evGW0@r²SCAN gives SnIBr2 in C2/m (-2% biaxial strain in the (001) plane) a theoretical band-gap energy of 4.42 eV.
HSE gives Au$_{7}$Co in No. 225 (on the lattice of Ir7Co) (remark: doubtful) a VRH shear modulus G of 63.12 GPa, a modulus of elasticity (Hill average) of 180.4 GPa, a polycrystalline Poisson's ratio ν (Hill average) of 0.429, a longitudinal acoustic velocity (polycrystalline average) of 4.844 km/s, an aggregate shear-wave velocity V$_{S}$ of 1.712 km/s and a Debye temperature derived from elastic moduli of 241.2 K.
r²SCAN+rVV10 gives Nb$_{2}$MoAl$_{7}$Co in No. 8 a theoretical band-gap energy of 0.00 eV.
MACE-MPA-0 (machine-learned potential) predicts that ErAgIn in No. 189 has a cell volume per atom of 23.7 A^3/atom.
HSE gives Mo$_{3}$CAs in No. 63 a theoretical band-gap energy of 0.00 eV.
HSE gives Pb$_{4}$SnSTe$_{4}$ in No. 139 a theoretical lowest direct band-gap energy E$_{dir}$ of 0.655 eV.
r²SCAN gives Pb$_{7}$SSe$_{5}$Te in No. 160 (+1.5% uniaxial strain along [0001]) a strain energy per atom of 1.015 meV per atom and a stress along the uniaxial loading direction (positive for tension) of 0.746 GPa.
PET-MAD-S 1.6 (machine-learned potential) gives In$_{3}$AlN$_{2}$As$_{2}$ in No. 6 an E$_{form}$ of -0.19 eV per atom.
r²SCAN gives PdSn$_{3}$P$_{4}$ in No. 38 a cell volume per atom of 24.3 A^3/atom.
PET-OMAD-S (machine-learned potential) gives Ca$_{5}$PdAg$_{4}$ in No. 123 (+0.5% uniaxial strain along [100]) a cell volume per atom of 23.5 A^3/atom.
r²SCAN predicts that AuCo5Sn6 in P-3m1 has a DOS within ~0.4 eV of E$_{F}$ of 0.550 states/eV per atom, a spin polarization P close to the Fermi level of -23.64 % and a maximum local spin moment of 1.249 μ_B.
SevenNet-l3i5 (machine-learned potential) gives CaAuAs in No. 186 a lowest q = 0 optical phonon frequency ν$_{opt}$ (minus sign if imaginary) of 38.99 cm^-1.
rSCAN gives MgLa$_{3}$Fe in No. 221 an E$_{form}$ of 0.08 eV per atom.
GGA-PBEsol predicts that NaTaF$_{3}$ in No. 74 (remark: without LO-TO splitting) has a highest Γ-point phonon frequency of 545 cm^-1.
GGA-PBEsol gives BaCaCdSb$_{2}$ in No. 36 an E$_{form}$ of -0.90 eV per atom.
BEEF-vdW gives IrCo$_{4}$Ni$_{2}$ in No. 160 (-2% biaxial strain in the (0001) plane) a net magnetic moment μ of 1.18 μB per atom.